Computed values

amorphous SiO2 surface bearing 4.1 OH groups per nm², reaction O-H* + (O)2AlEt* → (O)3Al* + C2H6 (later ligand exchange; following O-H* + AlEt3 → O-AlEt2* + C2H6 and then O-H* + O-AlEt2* → (O)2AlEt* + C2H6; the grafted Al is bonded to two O of the surface), in-plane supercell area 1.45 nm² by transition-state theory on HSE06-D3(BJ)//r2SCAN+rVV10 (remark: r2SCAN+rVV10 missed its lab check on barriers; may be largely strain; one patch of a glass that a learned potential made) → log10 of k in 1/s for the activated step at a temperature of 100 °C -5.7, log10 of k in 1/s for the activated step at a temperature of 200 °C -1.8, log10 of k in 1/s for the activated step at a temperature of 300 °C 0.7, log10 of k in 1/s for the activated step at a temperature of 400 °C 2.4
Si30C10O55H30 supercell representing OSG (SiCOH) with 1 terminal methyl per 3 Si, one NO molecule, energetically preferred site in one glass model, centered 2.65 Å from the nearest atom of the unperturbed network, closest approach O–H at 2.68 Å by r2SCAN+rVV10 (remark: not checked against measurements; the glass is a bond-switching model; the search can miss sites where the gas takes an electron or reacts) → dissolution energy (referenced to the free gas, negative if favorable) -0.31 eV, ZPE correction to E_sol 0.02 eV
the gas-phase reaction TiCl2(OH)2 → TiCl2(OH) + OH by ωB97M-V//PBE0-D3(BJ) (remark: not checked against measurements) → bond dissociation enthalpy, ΔH_298 409.8 kJ/mol, Gibbs energy change on reaction at 298 K and 1 bar 363 kJ/mol, Gibbs energy change on reaction at 500 K and 1 bar 333 kJ/mol, Gibbs energy change on reaction at 700 K and 1 bar 304 kJ/mol
Σ57 (445)[1-10] symmetric tilt grain boundary in fcc Ir by r2SCAN + Landauer transport (remark: this method missed its lab check) → RA 0.397 fΩ m², mean electron reflection probability 43.1 %, conductance per area from the Landauer formula 1.086 ×10¹⁵ S/m²
clean 2×1-reconstructed Si(001) surface, band of the P-H stretch of PH2 bonded to Si (2 modes per cell) at the reacting site after the step PH3(g) → PH2* + H* (at the two atoms of one dimer (bare Si and bare Si)), 2.4 nm² per periodic cell by DFT-PBEsol (remark: not checked against measurements; the product may have lower forms; rough, from few k-points) → in-plane IR intensity per cell (x + y) 15 km/mol
isolated Ru adatom on Mo(110) with 25% Ta in the top layer by transition-state theory on PBEsol with r2SCAN+rVV10's prefactor (remark: not checked against measurements; the added element's arrangement is assumed) → single-path hopping rate in the most favorable direction at 25 °C 0.00082 s⁻¹, single-path hopping rate in the most favorable direction at 100 °C 1.0 s⁻¹, single-path hopping rate in the most favorable direction at 250 °C 3300 s⁻¹, single-path hopping rate in the most favorable direction at 400 °C 300000 s⁻¹
melt-quenched amorphous InGaZnO4 (quench rate 3 K/ps), O atom (bonded to 2 In and 1 Ga at 1.80 to 2.31 Å), undefected host, quenched structure no. 1 by HSE06 on r2SCAN geometries (remark: such values missed their lab check; a learned potential made the glass) → ¹⁷O C_Q 3.77 MHz
single gas-phase pair of neutral Kr and Pd atoms, most stable electronic state found, E = 0 for the dissociated atoms by scalar-relativistic PBE0 (remark: not checked against measurements) → pair potential V(r) at r = 0.3 Å 10025.5 eV, pair potential V(r) at r = 0.35 Å 6763.8 eV, pair potential V(r) at r = 0.4 Å 4800.9 eV, pair potential V(r) at r = 0.45 Å 3394.0 eV, pair potential V(r) at r = 0.5 Å 2427.6 eV, pair potential V(r) at r = 0.6 Å 1349.8 eV
4H-SiC [P63mc], Ni at the C position, 4H polytype, quasi-cubic C site, charge q = 0, defect density 1 × 10²⁰ cm⁻³ by HSE06 (partly with r2SCAN force constants) + T-matrix and Boltzmann transport (remark: the same calculation in r2SCAN missed its lab check; from a small supercell, whose images affect the defect strongly) → mean defect-induced phonon scattering rate at 2 THz 3.7 ns⁻¹, mean defect-induced phonon scattering rate at 3 THz 40 ns⁻¹, mean defect-induced phonon scattering rate at 4 THz 460 ns⁻¹, mean defect-induced phonon scattering rate at 6 THz 280 ns⁻¹, mean defect-induced phonon scattering rate at 8 THz 170 ns⁻¹, mean defect-induced phonon scattering rate at 12 THz 150 ns⁻¹
AlCl3(a) → AlCl2(a) + Cl(a) on the Cu(111) facet by r2SCAN+rVV10//rev-vdW-DF2 (remark: the same calculation in rev-vdW-DF2 missed its lab check) → activation energy from the adsorbed reactant 0.19 eV, transition-state energy relative to the gas-phase reactant -1.49 eV
wurtzite GaN [P63mc], Mn on Ga's site by DFT-r2SCAN → number of unpaired spins in charge state +2 2, number of unpaired spins in charge state +1 3, number of unpaired spins in charge state 0 4, number of unpaired spins in charge state -1 5, local magnetic moment on the Mn atom in charge state +2, within its PAW sphere 1.98 μ_B, local magnetic moment on the Mn atom in charge state +1, within its PAW sphere 2.86 μ_B
gaseous Hf(NEtMe)2⁻, doublet, anion of: bis(ethylmethylamido)hafnium by ωB97X-D3(BJ) (remark: more diffuse functions might bind the anion more) → distance from the hafnium centre to a ligand nitrogen atom 2.108 Å, N-Hf-N bond angle 133 deg